F1 Li1 P1 (P-3m1) by DFT-r2SCAN => r2SCAN gap without SOC 2.19 eV
Ti5Pt3 (P-4m2) by DFT-r2SCAN => density of states at the Fermi level with spin-orbit coupling 0.69 per eV per atom, cohesion energy calculated with SO coupling 5.70 eV/atom
Ge3SCl4 (Cc) by r2SCAN+rVV10 => volume 26.4 A^3/atom
C12H18ClIrO (P-1) by r2SCAN+rVV10 => m*h (6° off [11−1]) 7.0 m_e, m*h (19° off [101]) 13 m_e, effective mass of holes at 26° to the ac-plane normal 44 m_e
ordered MoTe0.5Se1.5 (P3m1) by r2SCAN+rVV10 => electron effective mass 0.76 m_e
At1 Ba2 H1 O1 (C2/m) by r2SCAN+rVV10 => calculated electronic band gap 3.26 eV
Ba1 Cu1 F6 Li1 (P312) by DFT-r2SCAN => volume 14.4 A^3/atom
Br5 Cs1 Sr2 (Immm) by r2SCAN+rVV10 => electron effective mass 0.57 m_e
barium vanadium sulfide (BaVS3) (Pnma) by DFT-HSE06 => calculated minimum vertical gap between the valence and conduction bands 2.03 eV
Mg1 Rh1 Sn4 (I4/mcm) by DFT-r2SCAN => electric field gradient Vzz at Sn -5.88 ×10²¹ V/m², EFG asymmetry (Sn) 0.62
CaLaPt8Ga2 (P6/mmm) by DFT-r2SCAN => minimum platinum–gallium bond distance d_min 2.51 Å, minimum Pt–Pt interatomic distance 2.74 Å, minimum calcium–gallium bond distance d_min 3.17 Å, minimum lanthanum–platinum bond distance d_min 3.17 Å
K1 Mg2 Na1 Sb2 (P4mm) by DFT-HSE06 => calculated electronic band gap 1.64 eV
Ag1 O6 Pt1 Te1 (C2/c) by DFT-r2SCAN => largest on-site spin moment (sphere-integrated) 0.37 μ_B, avg. spin splitting (VBM − 1 eV to VBM) 0.047 eV, average spin splitting in the lowest 1 eV of unoccupied states 0.034 eV, stabilization energy of the best altermagnetic state over the best competing magnetic state 1.1 meV per magnetic atom
Ga1 I1 La1 (P-3m1) by DFT-HSE06 => calculated electronic band gap 0.00 eV
Mn1 Pd9 Sb2 (P4/mmm) by DFT-r2SCAN => electronic DOS at the Fermi energy 0.23 per eV per atom
L12 yttrium trialuminide (Pm-3m) by DFT-r2SCAN (remark: metallic, and in good metals electrons carry most of the heat) => electronic thermal conductivity LσT at 300 K (Wiedemann–Franz) 91 W/m·K, K/μ 1.17, longitudinal sound velocity 6.91 km/s, transverse acoustic velocity 4.37 km/s, average sound speed v_avg 4.81 km/s, ΘD 535 K, minimal lattice thermal conductivity (k_min) 1.2 W/m·K
Ag3 Ba2 Mg1 Zn4 (P-4m2) by DFT-r2SCAN => barium 5d density of states at the Fermi energy per eV per barium atom 0.92, silver 4d density of states at the Fermi energy per eV per silver atom 0.031, zinc 3d density of states at the Fermi energy per eV per zinc atom 0.005
Mn1 Pa1 S2 Te1 (P2_1/m) by DFT-r2SCAN => electron effective mass 12.00 m_e
Au2 Na2 Te4 Th1 (C2/m) by r2SCAN+rVV10 => electron effective mass 0.49 m_e
Ni3 Si2 Y2 (C2/m) by DFT-r2SCAN => formation energy -0.70 eV/atom
Ge1 Nb1 Ta2 (Cmcm) by DFT-r2SCAN => Ta 5d orbital occupancy per atom 4.0, Ta 5d-band center vs. EF (occupied states) -2.09 eV, Nb 4d orbital occupancy per atom 4.3, Nb 4d-band center vs. EF (occupied states) -2.00 eV, Ge 4s orbital occupancy per atom 1.2, Ge 4s-band center vs. EF (occupied states) -9.77 eV
Rh5 Sc4 Y1 (P4/mmm) by DFT-r2SCAN => ε″ (interband, 0.5 eV) 87, ε″ (interband, 0.75 eV) 51, ε″ (interband, 1 eV) 37, ε″ (interband, 1.25 eV) 23, ε″ (interband, 1.5 eV) 16, ε″ (interband, 2 eV) 11
La2 Ru1 Y1 (Pnma) by DFT-r2SCAN => Drude plasma energy ħΩ_p 1.87 eV, root mean square (RMS) electron velocity on the Fermi surface 1.99 ×10⁵ m/s, interconnect figure of merit ρλ 30.3 ×10⁻¹⁶ Ω m², lowest free-carrier plasma energy 1.73 eV, ħω_p (max) 1.97 eV, product of resistivity and electron mean free path along the most favourable axis 27.9 ×10⁻¹⁶ Ω m²
Ba2 Cr1 F1 O3 (P4/nmm) by DFT-HSE06 => calculated minimum vertical gap between the valence and conduction bands 3.97 eV